First-principles data

| crystal | symmetry | method | result |
|---|---|---|---|
| Ba2Cu6P3 | P-62m, No. 189 | phonons alone in r²SCAN, at 300 K | electronic mean free path ℓ at T = 300 K from r²SCAN, with any spin–orbit coupling correction included 18.6 nm; phonon-limited electrical resistivity at 300 K 30.33 μΩ·cm |
| AgSb3 | R-3m, No. 166 | the Boltzmann equation for a metal (on r²SCAN's electron-phonon coupling, with PBEsol's spin-orbit correction) | electronic mean free path ℓ at T = 300 K from r²SCAN, with any spin–orbit coupling correction included 4.4 nm; phonon-limited electrical resistivity at 300 K (r2SCAN, including any spin-orbit correction) 24.64 μΩ·cm; r2SCAN resistivity of a square wire of width 8 nm at 300 K, including any spin-orbit correction 35.5 μΩ·cm; r2SCAN Drude scattering time τ of electrons at 300 K, including any SOC correction 3.7 fs; maximum-to-minimum directional resistivity ratio from r2SCAN with any spin-orbit coupling correction 1.20; electrical resistivity due to phonon scattering at 300 K in the direction of highest conductivity (r²SCAN plus any spin-orbit coupling correction) 21.88 μΩ·cm |
| Sc3PtCu2 | P-3m1, No. 164 | the Boltzmann equation for a metal (on r²SCAN's electron-phonon coupling, with PBEsol's spin-orbit correction) | electronic mean free path ℓ at T = 300 K from r²SCAN, with any spin–orbit coupling correction included 3.4 nm; phonon-limited electrical resistivity at 300 K 44.03 μΩ·cm; r2SCAN resistivity of a square wire of width 8 nm at 300 K, including any spin-orbit correction 60.0 μΩ·cm; r2SCAN Drude scattering time τ of electrons at 300 K, including any SOC correction 7.6 fs; maximum-to-minimum directional resistivity ratio from r2SCAN with any spin-orbit coupling correction 1.02; electrical resistivity due to phonon scattering at 300 K in the direction of highest conductivity (r²SCAN plus any spin-orbit coupling correction) 43.73 μΩ·cm |
| KPtAg | Imma, No. 74 | the Boltzmann equation for a metal (on r²SCAN's electron-phonon coupling, with PBEsol's spin-orbit correction) | electronic mean free path ℓ at T = 300 K from r²SCAN, with any spin–orbit coupling correction included 10.7 nm; phonon-limited electrical resistivity at 300 K (r2SCAN, including any spin-orbit correction) 45.66 μΩ·cm; r2SCAN resistivity of a square wire of width 8 nm at 300 K, including any spin-orbit correction 48.9 μΩ·cm; r2SCAN Drude scattering time τ of electrons at 300 K, including any SOC correction 18.0 fs; ratio of the resistivity along the least conductive direction to that along the most conductive 2.67; electron-phonon resistivity at 300 K along the direction of highest conductivity 30.35 μΩ·cm |
| HfNb2C2 | Immm, No. 71 | the Boltzmann equation for a metal (on r²SCAN's electron-phonon coupling, with PBEsol's spin-orbit correction) | electronic mean free path ℓ at T = 300 K from r²SCAN, with any spin–orbit coupling correction included 10.3 nm; phonon-limited electrical resistivity at 300 K (r2SCAN, including any spin-orbit correction) 18.21 μΩ·cm; r2SCAN resistivity of a square wire of width 8 nm at 300 K, including any spin-orbit correction 21.2 μΩ·cm; r2SCAN Drude scattering time τ of electrons at 300 K, including any SOC correction 16.4 fs; ratio of the resistivity along the least conductive direction to that along the most conductive 4.45; electron-phonon resistivity at 300 K along the direction of highest conductivity 12.03 μΩ·cm |
| silicon telluride | P-31m, No. 162 | the Boltzmann equation for a metal (on r²SCAN's electron-phonon coupling, with PBEsol's spin-orbit correction) | electronic mean free path ℓ at T = 300 K from r²SCAN, with any spin–orbit coupling correction included 5.8 nm; phonon-limited electrical resistivity at 300 K (r2SCAN, including any spin-orbit correction) 152.66 μΩ·cm; r2SCAN resistivity of a square wire of width 8 nm at 300 K, including any spin-orbit correction 169.6 μΩ·cm; r2SCAN Drude scattering time τ of electrons at 300 K, including any SOC correction 6.4 fs; ratio of the resistivity along the least conductive direction to that along the most conductive 3.26; electron-phonon resistivity at 300 K along the direction of highest conductivity 117.41 μΩ·cm |
| PdAg2 | C2/m, No. 12 | phonons alone in r²SCAN, at 300 K | electronic mean free path ℓ at T = 300 K from r²SCAN, with any spin–orbit coupling correction included 56.1 nm; phonon-limited electrical resistivity at 300 K (r2SCAN, including any spin-orbit correction) 2.03 μΩ·cm |
| Ta3SiC | Cmcm, No. 63 | the Boltzmann equation for a metal (on r²SCAN's electron-phonon coupling, with PBEsol's spin-orbit correction) | electronic mean free path ℓ at T = 300 K from r²SCAN, with any spin–orbit coupling correction included 4.2 nm; phonon-limited electrical resistivity at 300 K (r2SCAN, including any spin-orbit correction) 46.99 μΩ·cm; r2SCAN resistivity of a square wire of width 8 nm at 300 K, including any spin-orbit correction 41.2 μΩ·cm; r2SCAN Drude scattering time τ of electrons at 300 K, including any SOC correction 8.1 fs; ratio of the resistivity along the least conductive direction to that along the most conductive 2.51; electron-phonon resistivity at 300 K along the direction of highest conductivity 30.24 μΩ·cm |
| C14 Nb2Co3Si | - | phonons alone in r²SCAN, at 300 K | electronic mean free path ℓ at T = 300 K from r²SCAN, with any spin–orbit coupling correction included 1.2 nm; phonon-limited electrical resistivity at 300 K (r2SCAN, including any spin-orbit correction) 122.46 μΩ·cm |
| Ti3Al | P63/mmc | phonons alone in r²SCAN, at 300 K | electronic mean free path ℓ at T = 300 K from r²SCAN, with any spin–orbit coupling correction included 6.0 nm; phonon-limited electrical resistivity at 300 K (r2SCAN, including any spin-orbit correction) 50.97 μΩ·cm |
| CaOsSi2 | P21/m, No. 11 | the Boltzmann equation for a metal (on r²SCAN's electron-phonon coupling, with PBEsol's spin-orbit correction) | electronic mean free path ℓ at T = 300 K from r²SCAN, with any spin–orbit coupling correction included 6.1 nm; phonon-limited electrical resistivity at 300 K (r2SCAN, including any spin-orbit correction) 35.31 μΩ·cm; r2SCAN resistivity of a square wire of width 8 nm at 300 K, including any spin-orbit correction 42.3 μΩ·cm; Drude relaxation time at 300 K 9.8 fs; maximum-to-minimum directional resistivity ratio from r2SCAN with any spin-orbit coupling correction 2.03; electrical resistivity due to phonon scattering at 300 K in the direction of highest conductivity (r²SCAN plus any spin-orbit coupling correction) 29.07 μΩ·cm |
| Hf2GaN | P63/mmc, No. 194 | the Boltzmann equation for a metal (on r²SCAN's electron-phonon coupling, with PBEsol's spin-orbit correction) | electronic mean free path ℓ at T = 300 K from r²SCAN, with any spin–orbit coupling correction included 7.2 nm; phonon-limited electrical resistivity at 300 K (r2SCAN, including any spin-orbit correction) 25.96 μΩ·cm; r2SCAN resistivity of a square wire of width 8 nm at 300 K, including any spin-orbit correction 39.7 μΩ·cm; r2SCAN Drude scattering time τ of electrons at 300 K, including any SOC correction 11.0 fs; maximum-to-minimum directional resistivity ratio from r2SCAN with any spin-orbit coupling correction 1.63; electrical resistivity due to phonon scattering at 300 K in the direction of highest conductivity (r²SCAN plus any spin-orbit coupling correction) 22.62 μΩ·cm |
| Si3Te4 | R-3m | the Boltzmann equation for a metal (on r²SCAN's electron-phonon coupling, with PBEsol's spin-orbit correction) | electronic mean free path ℓ at T = 300 K from r²SCAN, with any spin–orbit coupling correction included 3.9 nm; phonon-limited electrical resistivity at 300 K (r2SCAN, including any spin-orbit correction) 76.47 μΩ·cm; r2SCAN resistivity of a square wire of width 8 nm at 300 K, including any spin-orbit correction 71.8 μΩ·cm; r2SCAN Drude scattering time τ of electrons at 300 K, including any SOC correction 5.9 fs; ratio of the resistivity along the least conductive direction to that along the most conductive 5.68; electron-phonon resistivity at 300 K along the direction of highest conductivity 55.46 μΩ·cm |
| Nb3Ru5B2 | P4/mbm | phonons alone in r²SCAN, at 300 K | electronic mean free path ℓ at T = 300 K from r²SCAN, with any spin–orbit coupling correction included 5.8 nm; phonon-limited electrical resistivity at 300 K (r2SCAN, including any spin-orbit correction) 101.82 μΩ·cm |
| ZrGeSb | P4/nmm | the Boltzmann equation for a metal (on r²SCAN's electron-phonon coupling, with PBEsol's spin-orbit correction) | electronic mean free path ℓ at T = 300 K from r²SCAN, with any spin–orbit coupling correction included 8.5 nm; phonon-limited electrical resistivity at 300 K 24.55 μΩ·cm; r2SCAN resistivity of a square wire of width 8 nm at 300 K, including any spin-orbit correction 39.1 μΩ·cm; r2SCAN Drude scattering time τ of electrons at 300 K, including any SOC correction 10.6 fs; maximum-to-minimum directional resistivity ratio from r2SCAN with any spin-orbit coupling correction 4.32; electrical resistivity due to phonon scattering at 300 K in the direction of highest conductivity (r²SCAN plus any spin-orbit coupling correction) 18.26 μΩ·cm |
| Ca2Pd6As5 | I4/mmm | phonons alone in r²SCAN, at 300 K | electronic mean free path ℓ at T = 300 K from r²SCAN, with any spin–orbit coupling correction included 3.4 nm; phonon-limited electrical resistivity at 300 K 46.60 μΩ·cm |
| ScGe2 | Cmcm | phonons alone in r²SCAN, at 300 K | electronic mean free path ℓ at T = 300 K from r²SCAN, with any spin–orbit coupling correction included 6.9 nm; phonon-limited electrical resistivity at 300 K 19.28 μΩ·cm |
| TaNb12In3 | Pmmm, No. 47 | the Boltzmann equation for a metal (on r²SCAN's electron-phonon coupling, with PBEsol's spin-orbit correction) | electronic mean free path ℓ at T = 300 K from r²SCAN, with any spin–orbit coupling correction included 1.0 nm; phonon-limited electrical resistivity at 300 K 191.70 μΩ·cm; r2SCAN resistivity of a square wire of width 8 nm at 300 K, including any spin-orbit correction 194.4 μΩ·cm; r2SCAN Drude scattering time τ of electrons at 300 K, including any SOC correction 3.4 fs; maximum-to-minimum directional resistivity ratio from r2SCAN with any spin-orbit coupling correction 1.18; electrical resistivity due to phonon scattering at 300 K in the direction of highest conductivity (r²SCAN plus any spin-orbit coupling correction) 179.86 μΩ·cm |
| Hf4MoN4 | I4/m, No. 87 | the Boltzmann equation for a metal (on r²SCAN's electron-phonon coupling, with PBEsol's spin-orbit correction) | electronic mean free path ℓ at T = 300 K from r²SCAN, with any spin–orbit coupling correction included 11.4 nm; phonon-limited electrical resistivity at 300 K (r2SCAN, including any spin-orbit correction) 40.32 μΩ·cm; r2SCAN resistivity of a square wire of width 8 nm at 300 K, including any spin-orbit correction 63.1 μΩ·cm; r2SCAN Drude scattering time τ of electrons at 300 K, including any SOC correction 14.4 fs; ratio of the resistivity along the least conductive direction to that along the most conductive 3.16; electron-phonon resistivity at 300 K along the direction of highest conductivity 31.13 μΩ·cm |
| Pd3Se4 | R-3m, No. 166 | phonons alone in r²SCAN, at 300 K | electronic mean free path ℓ at T = 300 K from r²SCAN, with any spin–orbit coupling correction included 7.9 nm; phonon-limited electrical resistivity at 300 K (r2SCAN, including any spin-orbit correction) 23.15 μΩ·cm |
| Hf4C3O | Cmmm, No. 65 | the Boltzmann equation for a metal (on r²SCAN's electron-phonon coupling, with PBEsol's spin-orbit correction) | electronic mean free path ℓ at T = 300 K from r²SCAN, with any spin–orbit coupling correction included 9.9 nm; phonon-limited electrical resistivity at 300 K 15.79 μΩ·cm; r2SCAN resistivity of a square wire of width 8 nm at 300 K, including any spin-orbit correction 22.8 μΩ·cm; r2SCAN Drude scattering time τ of electrons at 300 K, including any SOC correction 11.5 fs; maximum-to-minimum directional resistivity ratio from r2SCAN with any spin-orbit coupling correction 1.32; electrical resistivity due to phonon scattering at 300 K in the direction of highest conductivity (r²SCAN plus any spin-orbit coupling correction) 14.14 μΩ·cm |
| Ca2PdZn2 | Immm | phonons alone in r²SCAN, at 300 K | electronic mean free path ℓ at T = 300 K from r²SCAN, with any spin–orbit coupling correction included 7.6 nm; phonon-limited electrical resistivity at 300 K 19.73 μΩ·cm |
| Y2Rh2Ge | C2/c, No. 15 | phonons alone in r²SCAN, at 300 K | electronic mean free path ℓ at T = 300 K from r²SCAN, with any spin–orbit coupling correction included 2.2 nm; phonon-limited electrical resistivity at 300 K (r2SCAN, including any spin-orbit correction) 95.01 μΩ·cm |
| NiPd2Te2 | Ibam | the Boltzmann equation for a metal (on r²SCAN's electron-phonon coupling, with PBEsol's spin-orbit correction) | electronic mean free path ℓ at T = 300 K from r²SCAN, with any spin–orbit coupling correction included 4.8 nm; phonon-limited electrical resistivity at 300 K 42.91 μΩ·cm; r2SCAN resistivity of a square wire of width 8 nm at 300 K, including any spin-orbit correction 53.5 μΩ·cm; r2SCAN Drude scattering time τ of electrons at 300 K, including any SOC correction 9.9 fs; maximum-to-minimum directional resistivity ratio from r2SCAN with any spin-orbit coupling correction 1.22; electrical resistivity due to phonon scattering at 300 K in the direction of highest conductivity (r²SCAN plus any spin-orbit coupling correction) 38.52 μΩ·cm |